Experiment gives unstrained MnSe2 (pyrite, Pa-3) an ordered moment of 5 μB (for Mn). When 1T-MnSe2 (under biaxial strain of +2.25% in the (0001) plane, other dimensions fixed) is calculated with optB86b-vdW, the density of states within about 0.2 eV of the Fermi level is 0.590 states/eV per atom, the mean Fermi velocity is 2.630 10⁵ m/s, the spin polarisation near the Fermi level is -23.76 %, the largest spin moment on one atom is 2.931 μB, the energy relative to the unstrained cell is 5.660 meV/atom and the mean in-plane stress, positive in tension is 1.972 GPa.